Task: estimate the DFT-HSE06 result for ScAgTe2 (space group No. 166).
Answer: theoretical smallest valence-to-conduction band separation at the same k-point 1.72 eV

Q: What does r²SCAN+rVV10, from the optical spectrum give for NaC8 (space group R3m)?
A: The plasma frequency ωp of the free electrons is 4.70 eV.

Q: What does DFT-HSE06 give for MgAuAs (space group P4/nmm)?
A: The theoretical VBM–CBM gap is 0.00 eV.

Task: estimate the DFT-r2SCAN result for GeTe3I2 (space group R-3m).
Answer: electron density-of-states effective mass 0.54 m₀, electron effective mass in the lightest direction 0.19 m₀, maximum directional electron effective mass 0.99 m₀, energy of the next band above the CBM at the same k-point, relative to the CBM 0.37 eV, valence-band DOS effective mass 3.89 m₀ and hole effective mass in the lightest direction 0.56 m₀

Task: estimate the DFT-r2SCAN result for Na2Zn(N3)4 (space group C2/m).
Answer: density 2.16 g/cc, ΔE vs. competing phases 221 meV/atom and cohesive energy 3.93 eV atom⁻¹

Task: estimate the DFT-r2SCAN result for ordered PdIn0.5Al0.5 (space group No. 225).
Answer: density 9.26 g/cc, ΔE vs. competing phases 85 meV/atom, cohesive energy 4.21 eV atom⁻¹ and total DOS at the Fermi energy 0.30 per eV per atom

Q: What does r²SCAN+rVV10 give for TiGeF6 (space group No. 148)?
A: The net spin moment is 0.00 μB/atom.

Q: What does an independent-particle absorption spectrum (r²SCAN, shifted to HSE06's gap) give for Al2CaP2 (space group No. 194)?
A: The ε∞ (IPA) is 8.80, the Δn(ω→0) in the IPA is 0.083, the independent-particle refractive index in the long-wavelength limit is 2.97, the polarization-dependent absorption edge shift is 0.17 eV and the theoretical absorption onset relative to the band gap is 1.64 eV.